Computed values

WTiO4 (Pmma), (100) surface, 3.9 Å film by DFT-PBEsol → surface energy 0.72 J/m²
antifluorite Na2S, (110) surface, film 13.9 angstroms in thickness by MACE-MPA-0+D3(BJ) (machine-learned potential) → surface energy 0.64 J/m²
CuPt-ordered Ga0.5Al0.5As (No. 160), (11-20) surface, film 6.1 angstroms in thickness by DFT-PBE → surface energy 0.68 J/m²
Ge2NiPd (No. 26), (010) surface, film 18.0 angstroms in thickness by optB88-vdW (remark: doubtful: it includes the strain energy of another functional's geometry) → surface energy 1.56 J/m²
AlB2N2P (No. 44), (100) surface, film 5.3 angstroms in thickness by PBE+D3 (remark: doubtful: it includes the strain energy of another functional's geometry) → surface energy 0.86 J/m²
Co2GeSi (C2/m), (100) surface, 11.6 Å film by DFT-PBE → surface energy 1.71 J/m²
RhRu (No. 166), (11-20) surface, film 6.7 angstroms in thickness by DFT-PBE → surface energy 2.76 J/m²
InAlPSb (P3m1), (11-20) surface, 8.5 Å film by PET-OMat-S (machine-learned potential) → surface energy 0.45 J/m²
ordered Ta0.5Nb0.5As0.5P0.5 (No. 44), (100) surface, film 11.8 angstroms in thickness by DFT-PBEsol → surface energy 2.69 J/m²
Al2Co (No. 164), (10-10) surface, film 4.8 angstroms in thickness by EAM (force field) → surface energy 2.05 J/m²
white tin (Sn), (110) surface, film 4.1 angstroms in thickness by DFT-PBE (remark: doubtful: it includes the strain energy of another functional's geometry) → surface energy 0.40 J/m² [lab value: Sn (I41/amd): mean surface energy = 0.68 J/m² (solid at melting point)]
Al2CuNi (No. 123), (110) surface, film 4.1 angstroms in thickness by MACE-MPA-0 (machine-learned potential) → surface energy 1.29 J/m²
IrMoO5 (Amm2), (010) surface, 9.8 Å film by revPBE (remark: doubtful: it includes the strain energy of another functional's geometry) → surface energy 0.54 J/m²
Pt3Au2Ag (Amm2), (010) surface, 8.3 Å film by r2SCAN+D3(BJ) (remark: doubtful: it includes the strain energy of another functional's geometry) → surface energy 2.03 J/m²
Mn3Pt (No. 194), (0001) surface, film 7.9 angstroms in thickness by DFT (LDA) (remark: doubtful) → surface energy 3.06 J/m²
CaBi2 (Cmcm), (001) surface, 4.5 Å film by PET-OMat-S (machine-learned potential) → surface energy 0.41 J/m²
ordered Sn0.5Ge0.5O2 (No. 14), (001) surface, film 4.9 angstroms in thickness by RPBE (remark: doubtful: it includes the strain energy of another functional's geometry) → surface energy 1.05 J/m²
MoNTa (No. 129), (100) surface, film 6.2 angstroms in thickness by DFT-PBE → surface energy 3.05 J/m²
TiWGe2Si2 (F222), (110) surface, 4.1 Å film by DFT (LDA) (remark: doubtful: it includes the strain energy of another functional's geometry) → surface energy 2.10 J/m²
ordered PbS0.5Se0.5 (No. 166), (11-20) surface, film 8.5 angstroms in thickness by LAK (remark: doubtful: it includes the strain energy of another functional's geometry) → surface energy 0.23 J/m²
ordered ZnSe0.5Te0.5 (No. 156), (11-20) surface, film 8.4 angstroms in thickness by DFT-PBE → surface energy 0.18 J/m²
CGeSi2 (No. 115), (100) surface, film 12.2 angstroms in thickness by PBE+D3(BJ) (remark: doubtful: it includes the strain energy of another functional's geometry) → surface energy 0.81 J/m²
CsLiS (No. 194), (11-20) surface, film 8.5 angstroms in thickness by rSCAN (remark: doubtful: it includes the strain energy of another functional's geometry) → surface energy 0.32 J/m²
ordered Hf0.25Ti0.75 (No. 47), (110) surface, film 4.9 angstroms in thickness by PET-MAD-S 1.6 (machine-learned potential) → surface energy 1.86 J/m²